Simulation summary

* V2AlC (#194), Ni substitutional on Al (Ni_{Al}): DFT-r2SCAN magnetic moment on the Ni atom 0 μB, relaxation volume ΔV_rel -2.0 Å³, minimum Ni-V distance 2.73 Å, minimum Ni-Al distance 2.77 Å
* rhombohedral LaAlO3 (R-3c), Cu on Al's site, net spin 2 μB at charge 0 and 1 μB at charge -1: DFT-r2SCAN (remark: such values missed their lab check) Franck–Condon energy E_FC in final charge state 0, from the ground-state geometry of initial charge state -1 0.90 eV, electron–phonon coupling strength (Huang–Rhys factor) in charge state 0, from the geometry of charge state -1 21, effective phonon energy ħΩ in charge state 0, along the 0/-1 configuration coordinate 34 meV, Franck–Condon energy E_FC in final charge state -1, from the ground-state geometry of initial charge state 0 0.98 eV, electron–phonon coupling strength (Huang–Rhys factor) in charge state -1, from the geometry of charge state 0 23, effective phonon energy ħΩ in charge state -1, along the 0/-1 configuration coordinate 35 meV
* amorphous indium zinc oxide with an atomic In:Zn ratio of 2:1, H atom (neighbours In at 1.87 Å (which has 3 O), In at 2.28 Å (5 O), In at 2.43 Å (5 O); nearest O at 2.59 and 2.70 Å) at an O vacancy holding two H (charge 0; as two H on metals; the missing O was bonded to 4 In; nearest metals In at 1.7 Å, In at 2.4 Å, In at 2.4 Å, In at 2.8 Å and Zn at 3.7 Å): DFT-r2SCAN (remark: such values missed their lab check, which had only other elements; a learned potential made the glass; includes a lasting rearrangement of the glass) ²H quadrupole coupling C_Q (eQV_zz/h) 0.039 MHz, electric field gradient asymmetry parameter 0.16
* Mg at the coincidence interface of Ir(111) with N-terminated TiN(111), one solute atom per 1.02 nm², matched at 16:13 surface cells, rotated by 13.9°, TiN strained by 0.8% and 0.8%: DFT-PBEsol (remark: not checked against measurements; an idealized interface, with no sites tried inside the TiN) lowest segregation energy, referenced to a substitutional site in bulk Ir (negative values favour segregation) -1.83 eV